Simulation summary

Formula & Case & Method & Remark & Result \\
\hline
clean RuAl(110) slab & surface Al atom (bonded to 6 Ru and 3 Al, and to C of the adsorbate; level with the adsorbate-free surface's top heavy atom) beside reacted CF (split into C (on Al and Ru) and F (on Al and Ru)), at a coverage of 1.00/nm² & RPBE ΔSCF on r2SCAN+rVV10 geometries & its lab check passed, but had no case like this; its calibration, in a metal, may not carry over; other products may be lower & Al 2p3/2 XPS peak position on a Fermi-referenced binding-energy scale calibrated with one measured line 72.22 eV \\
clean AlN(10-10) slab & surface Al atom (bonded to 4 N, and to Ga of the adsorbate; 1.0 Å below the adsorbate-free surface's top heavy atom) beside reacted GaMe3 (split into CH3Ga (on Al and N) and 2 × CH3 (on Al)), at a coverage of 1.08/nm² & PBEsol ΔSCF on r2SCAN+rVV10 geometries & its lab check passed, but had no case like this; its calibration, in a metal, may not carry over; other products may be lower & Al 2p3/2 XPS binding energy referred to the vacuum level of the surface before adsorption and calibrated to a single measured peak 77.48 eV \\
bare Al(111) & surface Al atom (bonded to 9 Al, and to Mo of the adsorbate; level with the adsorbate-free surface's top heavy atom) beside the adsorbed product of the step MoOCl4 → MoOCl3* + Cl*, coverage 0.91 per nm² & PBEsol ΔSCF on r2SCAN+rVV10 geometries & its lab check passed, but had no case like this; the product may have lower forms & Al 2p3/2 XPS peak position on a Fermi-referenced binding-energy scale calibrated with one measured line 72.45 eV; Al 2p3/2 BE shift from the substrate signal -0.19 eV \\
Ru(0001) slab with an ordered (2×2) overlayer of O adatoms in threefold hcp positions (¼ monolayer) & Al atom (bonded to 3 C, and to O of the surface) of intact adsorbed AlEt3, at a coverage of 0.99/nm² & PBEsol ΔSCF on r2SCAN+rVV10 geometries & its lab check passed, but had no case like this; its calibration, in a metal, may not carry over & Al 2p3/2 XPS peak position on a Fermi-referenced binding-energy scale calibrated with one measured line 71.76 eV \\